First-principles data

LiNi2FeO4 (space group P4/mmm) / r²SCAN+U / density: 5.73 g/cc / decomposition energy ΔEd (compound minus competing phases): 60 meV atom⁻¹